We ran r²SCAN ΔSCF on r²SCAN+rVV10 geometries on a C atom (in C4H10OSi; bonded to 3 H and C) of the adsorbed product of the step O-H* + O-Si(nPr)(OMe)2* → (O)2Si(nPr)(OMe)* + MeOH (earlier: Si(nPr)(OMe)3 binds at O-H and loses OMe as MeOH) on am-SiO2 with a surface OH concentration of 4.1 per nm² (surface coverage 0.69 nm⁻²) (remark: not checked against measurements; one small patch, and a learned potential made the glass; the surface is metastable, as it has a lower form; the product may have lower forms) and found that its core-level C 1s binding-energy shift (relative to C bonded to 3 H and C in gaseous Si(nPr)(OMe)3) is 0.23 eV, its initial-state part of the C 1s shift (relative to C bonded to 3 H and C in gaseous Si(nPr)(OMe)3) is 0.63 eV and its final-state (screening) part of the C 1s shift (relative to C bonded to 3 H and C in gaseous Si(nPr)(OMe)3) is -0.40 eV.